Compound, Space group, System, Theory, Remark, Result
wurtzite GaN, -, "(Mg_Ga–Li_i) defect complex, charge 0, atom: Li with 3 N at 1.94 to 2.00 Å, 1 Mg at 2.30 Å and 5 Ga at 2.32 to 2.46 Å, part of the defect", DFT (r2SCAN), -, ground-state q_Bader(Li) 0.81 e
monoclinic HfO2, P2_1/c, "(Si_Hf–Li_i) defect complex, charge +1, atom: Li with 5 O at 1.90 to 2.08 Å, 1 Si at 2.43 Å and 1 Hf at 2.78 Å, part of the defect", DFT (r2SCAN), -, ground-state q_Bader(Li) 0.84 e
Pd2Si, P-62m, "Li_Pd, energetically preferred site among the inequivalent ones", DFT (r2SCAN), -, Bader charge on Li 0.87 e; local magnetic moment on Li 0 μB; relaxation volume 0.5 Å3; nearest Li–Si separation 2.68 Å; nearest Li–Pd separation 2.75 Å
Ta4N5, I4/m, Li_Ta, DFT (r2SCAN), -, Bader charge on Li 0.89 e; local magnetic moment on Li 0 μB; relaxation volume -2.1 Å3; nearest Li–N separation 2.07 Å
Mo2C, Pbcn, Li on Mo's site, DFT (r2SCAN), -, Bader charge on Li 0.86 e; local magnetic moment on Li 0 μB; relaxation volume -1.8 Å3; nearest Li–C separation 2.09 Å
Al2Pt, Fm-3m, Li_Al, DFT (r2SCAN), -, Bader charge on Li 0.86 e; local magnetic moment on Li 0 μB; relaxation volume -0.3 Å3; nearest Li–Pt separation 2.61 Å; nearest Li–Al separation 2.94 Å
TaN, P-6m2, "Li diffusion by exchange with a vacancy, replacing tantalum, with a tantalum-site vacancy as its partner", DFT (r2SCAN), a structure wasn't relaxed in its final electronic state, Bader atomic charge of lithium in the transition-state configuration 0.88 e; local magnetic moment on Li in the transition state 0.02 μB; defect relaxation volume in the saddle-point configuration -4.0 Å3; d_min(Li-N) at the TS 2.26 Å; d_min(Li-Ta) at the TS 2.83 Å